Formula	Symmetry	Theory	Result
cubic S8Y6Zr	Fm-3m	r2SCAN meta-GGA	second-order elastic constant C11 215 GPa; second-order elastic constant C12 25.6 GPa; second-order elastic constant C44 32.0 GPa
monoclinic AuBr3Rb	C2/m	r²SCAN+rVV10	effective mass of holes in the b direction 0.18 m_e; hole band mass in a direction inclined at 7° to [001] 0.32 m_e; hole effective mass at 7° from the normal to the bc plane 1.4 m_e
rhombohedral AsFrPb	R3m	r²SCAN+rVV10	occupation n_6s per Pb atom 1.8; mean energy of the filled lead 6s states measured from the valence band edge -8.12 eV; occupation n_6p per Pb atom 2.3; occupation n_4s per As atom 1.7; mean energy of the filled arsenic 4s states measured from the valence band edge -10.14 eV; occupation n_4p per As atom 3.8
hexagonal Bi2FeSc3Zr3	P-62m	r2SCAN meta-GGA	theoretical band-gap energy (incl. SOC) 0.00 eV